Task: estimate the ωB97M-V/SMD//B3LYP-D4 with no outer waters result for the [Ge(HO₂)₂(OH)₂(H₂O)] species in an aqueous medium (trigonal bipyramidal, singlet, ligand bound by 2 O, protonated at O ×2; ligand, in any protonation state: peroxide).
Answer: Ge IAO atomic charge 1.73 e, average net charge per HO₂ ligand from IAO population analysis -0.51 e, sum of IAO atomic charges over the coordinated water molecule 0.18 e, mean IAO charge of the hydroxo ligands -0.45 e and charge of the most positive hydrogen atom in the intrinsic atomic orbital basis 0.445 e

Q: What does ωB97M-V/SMD//B3LYP-D4 with no outer waters give for aqueous [Ge(H2O)4]²⁺ (distorted seesaw, singlet)?
A: The Ge IAO atomic charge is 1.07 e, the mean net charge per inner-sphere water molecule in the intrinsic atomic orbital basis is 0.23 e and the charge of the most positive hydrogen atom in the intrinsic atomic orbital basis is 0.459 e.